First-principles data

1. rhombohedral CdIn₄P₄Se (R3m, no. 160): PET-OMAD-S (machine-learned potential) lowest zone-center optical phonon frequency (negative if imaginary) 31.91 1/cm, average lattice thermal conductivity at 300 K 13.58 W/mK, κph(300 K) perpendicular to the c axis 15.62 W/mK, c-axis lattice thermal conductivity at 300 K 9.513 W/mK, directionally averaged lattice thermal conductivity at 300 K without isotope scattering 13.76 W/mK
2. monoclinic Ti₄PAsBiSb (P2/m, no. 10), +3% (001) biaxial strain: MACE-MPA-0 (machine-learned potential) lowest zone-center optical phonon frequency (negative if imaginary) 56.79 1/cm
3. monoclinic SnSi₆C (Pm, no. 6), -0.75% (100) biaxial strain: DFT (r2SCAN) (remark: doubtful) lowest zone-center optical phonon frequency (negative if imaginary) 12.26 1/cm
4. cubic SnSe₂ (Pa3̄, no. 205): HISS lowest zone-center optical phonon frequency (negative if imaginary) -68.89 1/cm
5. monoclinic BaSrMgB₂S₆ (Cm, no. 8), +2% (100) biaxial strain: DFT (r2SCAN) lowest zone-center optical phonon frequency (negative if imaginary) -54.10 1/cm, average high-frequency dielectric constant 4.614, isotropically averaged refractive index n(λ → ∞) 2.148
6. GaSb, under +6.75% shear between [110] and [001]: BLYP lowest zone-center optical phonon frequency (negative if imaginary) 183.4 1/cm
7. tetragonal Ba₃CoN₂O (P4/mmm, no. 123): DFT-PBEsol lowest zone-center optical phonon frequency (negative if imaginary) 45.81 1/cm
8. CaGeBr4 (C2/m), on the lattice of CaGeCl4: r2SCAN+rVV10 lowest zone-center optical phonon frequency (negative if imaginary) 33.84 1/cm
9. trigonal InGa₃P₂As₂ (P3m1, no. 156), under 4 GPa pressure: DFT-PBEsol lowest zone-center optical phonon frequency (negative if imaginary) 41.01 1/cm
10. Ag2Sc2S3Se (C2), +1% biaxial strain in the (001) plane: DFT (r2SCAN) lowest zone-center optical phonon frequency (negative if imaginary) 27.19 1/cm, average high-frequency dielectric constant 6.040, isotropically averaged refractive index n(λ → ∞) 2.458
11. Mo2ReSSe5 (Cm): r2SCAN+D3(BJ) lowest zone-center optical phonon frequency (negative if imaginary) 61.88 1/cm
12. In2BNP2 (Cm), -1.5% uniaxial strain along [001]: hybrid DFT (HSE06) lowest zone-center optical phonon frequency (negative if imaginary) 83.08 1/cm